With r²SCAN, we obtain for a Zn atom (bonded to 4 O; 2.43 Å from the defect) at interstitial H (charge +1; as a hydroxyl; nearest metals Zn at 2.4 Å, Ga at 2.5 Å, Ga at 2.5 Å, In at 2.6 Å and In at 3.0 Å) in low-density amorphous InGaZnO4 (5.53 g/cm³) (remark: not checked against measurements; a learned potential made the glass; without the cell's charged background, about 0.2 eV higher per unit of positive charge; with the core hole its sign may differ) an initial-state Zn 1s binding-energy shift (relative to its element's mean in the defect-free film) of 0.27 eV and an initial-state Zn 1s binding-energy shift (relative to the same atom without the defect) of 0.23 eV.